DFT results

Crystal; Space group; System; Functional; Remark; Mean electron effective mass [m_e]
Ca8HgZnFe6Si16O48; C2, no. 5; carriers: electrons; HSE06 with spin-orbit coupling where it matters, over all directions; without spin-orbit coupling; 0.83
MgHgO2; R-3m, no. 166; -; HSE06 with spin-orbit coupling where it matters, over all directions; -; 0.44
Mg4HgS5; I-4, no. 82; -; r²SCAN, without spin-orbit coupling, over all directions; -; 0.34
HgZn4S5; R3m, no. 160; -; r²SCAN+rVV10, without spin-orbit coupling, over all directions; -; 0.20
Ag16Ge7SiO24; P1, no. 1; -; r²SCAN, without spin-orbit coupling, over all directions; -; 0.46
Föppl-structure lithium peroxide; -; -; r²SCAN, without spin-orbit coupling, over all directions; -; 0.94
zinc thioaluminate; I-4, no. 82; -; r²SCAN, without spin-orbit coupling, over all directions; -; 0.46
cubic PbTiO3; Pm-3m; -; r²SCAN, without spin-orbit coupling, over all directions; -; 0.76
InAsO3; R3m, no. 160; -; HSE06 with spin-orbit coupling where it matters, over all directions; -; 0.47
cadmium germanium nitride; Pna2_1, no. 33; -; r²SCAN; -; 0.16
AgCd2AlO4; I-42m; -; HSE06 with spin-orbit coupling where it matters, over all directions; -; 0.29
GaAl2N3; Cm; -; r²SCAN; -; 0.28
BeGeN2; Pmc2_1, no. 26; -; HSE06 with spin-orbit coupling where it matters, over all directions; -; 0.31
ScGa3N4; Cm, no. 8; -; HSE06 with spin-orbit coupling where it matters, over all directions; -; 0.24
Mg2Ga2O5; Ima2, no. 46; -; r²SCAN+rVV10; -; 0.33
MgCdZn2O4; I-42m, no. 121; -; r²SCAN, without spin-orbit coupling, over all directions; -; 0.24
Zn3MoN4; Pmn21; -; HSE06 with spin-orbit coupling where it matters, over all directions; -; 2.03
BiScS3; Pnma, no. 62; -; r²SCAN+rVV10, without spin-orbit coupling, over all directions; -; 0.42
Cu2InAlSe2S2; P1, no. 1; -; r²SCAN, over all directions; -; 0.17
AgMg2GaS4; I-42m; -; r²SCAN; -; 0.25
NaBiO2; C2/c, no. 15; -; r²SCAN, without spin-orbit coupling, over all directions; -; 0.41
strontium zinc oxide; Pnma, no. 62; -; r²SCAN+rVV10; -; 0.35
Aurivillius-phase calcium bismuth tantalate; Cmc2_1, no. 36; -; r²SCAN+rVV10; -; 0.87
chalcopyrite cadmium silicon arsenide; I-42d, no. 122; -; r²SCAN, without spin-orbit coupling, over all directions; -; 0.09
α-MnMoO4; C2/m; -; r²SCAN+U+rVV10, without spin-orbit coupling, over all directions; -; 4.91
SrYSi4N7; P6_3mc, no. 186; -; HSE06 with spin-orbit coupling where it matters, over all directions; -; 0.49
Sr2PbO4; Pbam; -; r²SCAN+rVV10; -; 0.40
RaCu2GeS4; P3_121, no. 152; -; r²SCAN; -; 0.22
Mg2Si5N8; Cc, no. 9; -; r²SCAN, without spin-orbit coupling, over all directions; -; 0.44
PbB2Se4; I422, no. 97; -; r²SCAN, without spin-orbit coupling, over all directions; -; 0.65
Pb2MgWO6; Fm-3m; -; HSE06 with spin-orbit coupling where it matters, over all directions; -; 0.72
CdGeAsP; I2_12_12_1, no. 24; -; r²SCAN+rVV10; -; 0.07